{"compound": "NbW2TaSi5", "space_group": "Cm", "method": "r2SCAN", "density [g/cm³]": 9.719, "mean distance to the nearest neighbour [Å]": 2.566, "lattice constant a [Å]": 8.909, "lattice constant b [Å]": 3.309, "lattice constant c [Å]": 9.402, "β of the conventional cell [°]": 105.4}
{"compound": "hexagonal PbCdSe₂", "space_group": "#187", "method": "r²SCAN+rVV10", "density [g/cm³]": 5.730, "mean distance to the nearest neighbour [Å]": 2.700, "lattice constant a [Å]": 4.295, "lattice constant c [Å]": 17.33, "mean distance from the Cd site to its 3 nearest neighbours [Å]": 2.556}